At the MS2 level, CdMgSe₂ in P3m1 (P3m1 ordered phase, 12% dissimilar pairs) shows a theoretical band gap of 1.3 eV.

At the GGA-PBE level, Mo2Pt3Pd in Pmm2 (+1% biaxial strain in the (001) plane) shows a theoretical band gap of 0.0 eV.